Computed values

Compound	Symmetry	Case	Functional	Remark	Result
GaSc3O6	No. 146	+1.2% [1-100] uniaxial strain	DFT-LDA	-	strain energy per atom 1.036 meV per atom; stress along the uniaxial loading direction (positive for tension) 2.715 GPa
SmLaSb2Te2	P4mm	+0.75% biaxial strain in the (100) plane	PET-OMat-S (machine-learned potential)	-	strain energy per atom 0.950 meV per atom; average of the two in-plane principal stresses (tension taken as positive) 0.665 GPa
orthorhombic Ba2SiO4	No. 62	ε_biax = -0.75% in the (010) plane	rigid-ion Morse (force field)	-	strain energy per atom 0.829 meV per atom; average of the two in-plane principal stresses (tension taken as positive) -1.081 GPa
TiN	No. 194	+1% [11-20] uniaxial strain	MEAM (force field)	-	strain energy per atom 1.964 meV per atom; stress along the uniaxial loading direction (positive for tension) 6.413 GPa
Ni3Co3Fe2	No. 99	-0.5% [001] uniaxial strain	MACE-MPA-0 (machine-learned potential)	-	strain energy per atom 0.116 meV per atom; stress along the uniaxial loading direction (positive for tension) -0.648 GPa
NiRb2F6	No. 225	ε_biax = +2% in the (001) plane	PET-OMat-S+D3(BJ) (machine-learned potential)	-	strain energy per atom 1.283 meV per atom; average of the two in-plane principal stresses (tension taken as positive) 0.604 GPa
SnMg2SiO6	No. 146	ε_biax = +2.25% in the (10-10) plane	rigid-ion Morse (force field)	-	strain energy per atom 8.475 meV per atom; average of the two in-plane principal stresses (tension taken as positive) 5.438 GPa
InSc2Y3N6	No. 6	sheared by +5.4% between the [100] and [010] axes	PET-MAD-S 1.6+D3(BJ) (machine-learned potential)	-	strain energy per atom 14.66 meV per atom; tangential stress 6.676 GPa
Al5InSb6	No. 21	+3.6% [100] uniaxial strain	PET-OMat-S (machine-learned potential)	-	strain energy per atom 6.013 meV per atom; stress along the uniaxial loading direction (positive for tension) 1.769 GPa
CrMo2WN4	No. 156	ε_biax = -1% in the (0001) plane	MACE-MPA-0 (machine-learned potential)	-	strain energy per atom 4.617 meV per atom; average of the two in-plane principal stresses (tension taken as positive) -7.854 GPa
Sc2H3P3O9	No. 176	ε_biax = +2.4% in the (0001) plane	DFT (PBE)	-	strain energy per atom 1.706 meV per atom; average of the two in-plane principal stresses (tension taken as positive) 0.800 GPa
ordered GaP0.6As0.4	No. 160	uniaxial strain ∥ [1-100]: -4.5%, transverse dimensions constant	PET-OMat-S (machine-learned potential)	-	strain energy per atom 19.64 meV per atom; stress along the uniaxial loading direction (positive for tension) -6.567 GPa
rhombohedral RbGeI3	No. 160	ε_biax = -1.5% in the (10-10) plane	DFT (PBEsol)	doubtful: the k-mesh, or the interpolation on it, may be too coarse	strain energy per atom 1.887 meV per atom
ordered Ga0.5Al0.5P	No. 156	-3% [11-20] uniaxial strain	DFT (PBEsol)	-	strain energy per atom 7.854 meV per atom; stress along the uniaxial loading direction (positive for tension) -4.181 GPa
ordered GaTe0.5Se0.5	No. 164	ε_biax = +3.6% in the (0001) plane	PBEsol+D3(BJ)	-	strain energy per atom 18.77 meV per atom; average of the two in-plane principal stresses (tension taken as positive) 2.988 GPa
VWS2Te2	No. 156	ε_biax = +4.5% in the (0001) plane	DFT-LDA	doubtful: it includes the strain energy of another functional's geometry	strain energy per atom 61.05 meV per atom
InN	-	ε_biax = +1% in the (0001) plane	DFT (PBE)	-	strain energy per atom 2.079 meV per atom; average of the two in-plane principal stresses (tension taken as positive) 2.321 GPa
VBiO4	No. 125	uniaxial strain ∥ [100]: +2.4%, transverse dimensions constant	DFT (PBEsol)	-	strain energy per atom 3.722 meV per atom; stress along the uniaxial loading direction (positive for tension) 3.848 GPa
TaHfCSi	No. 160	ε_biax = +1.2% in the (0001) plane	PET-MAD-S 1.6 (machine-learned potential)	-	strain energy per atom 2.720 meV per atom; average of the two in-plane principal stresses (tension taken as positive) 2.655 GPa
Ga6P2AsSb3	No. 6	-2.4% (001) biaxial strain, out-of-plane dimension fixed	DFT (PBEsol)	-	strain energy per atom 14.86 meV per atom; average of the two in-plane principal stresses (tension taken as positive) -4.127 GPa
ordered Si0.5Sn0.5	No. 44	+2% [100] uniaxial strain	GFN1-xTB (tight binding)	-	strain energy per atom 2.471 meV per atom; stress along the uniaxial loading direction (positive for tension) 1.424 GPa
ordered In0.5Ga0.5Se	-	2D slab, both in-plane lattice constants changed by -0.75%	PET-MAD-S 1.6+D3(BJ) (machine-learned potential)	-	strain energy per atom 0.980 meV per atom; mean in-plane 2D stress (positive = tensile) -0.656 N/m
ordered Si0.5Ge0.5	No. 186	-4.5% (0001) biaxial strain, out-of-plane dimension fixed	DFT (PBEsol)	-	strain energy per atom 64.06 meV per atom; average of the two in-plane principal stresses (tension taken as positive) -11.50 GPa
CdZnO2	P3m1	+1.5% shear strain between [0001] and [1-100]	PBE0	doubtful: it includes the strain energy of another functional's geometry	strain energy per atom 0.251 meV per atom
Hg2Cd3S2Te3	No. 8	ε_biax = +1.5% in the (001) plane	PBE+D3(BJ)	-	strain energy per atom 1.678 meV per atom; average of the two in-plane principal stresses (tension taken as positive) 0.567 GPa
ordered W3Ga0.5Al0.5	No. 200	uniaxial strain ∥ [110]: +2.4%, transverse dimensions constant	PET-MAD-S 1.6 (machine-learned potential)	-	strain energy per atom 10.05 meV per atom; stress along the uniaxial loading direction (positive for tension) 8.612 GPa
NiPt2TiSi4	No. 6	ε_biax = +0.8% in the (010) plane	PET-OMat-S (machine-learned potential)	-	strain energy per atom 0.681 meV per atom; average of the two in-plane principal stresses (tension taken as positive) 0.902 GPa
Y2Tl2S3O	No. 6	ε_biax = +2% in the (001) plane	PET-MAD-S 1.6 (machine-learned potential)	-	strain energy per atom 6.670 meV per atom; average of the two in-plane principal stresses (tension taken as positive) 2.161 GPa
ordered Ge0.875Si0.125	No. 38	sheared by +6.75% between the [001] and [100] axes	r2SCAN meta-GGA	-	strain energy per atom 21.51 meV per atom; tangential stress 4.434 GPa
NiCoTa2Si2	No. 160	sheared by +2.25% between the [11-20] and [1-100] axes	PET-OMat-S (machine-learned potential)	-	strain energy per atom 2.270 meV per atom; tangential stress 2.121 GPa
Cu2CoMo	No. 38	+2% [100] uniaxial strain	SevenNet-0 (machine-learned potential)	-	strain energy per atom 2.943 meV per atom; stress along the uniaxial loading direction (positive for tension) 3.679 GPa
TiZrBa2O6	No. 123	ε_biax = +1% in the (100) plane	PET-MAD-S 1.6 (machine-learned potential)	-	strain energy per atom 2.856 meV per atom; average of the two in-plane principal stresses (tension taken as positive) 3.252 GPa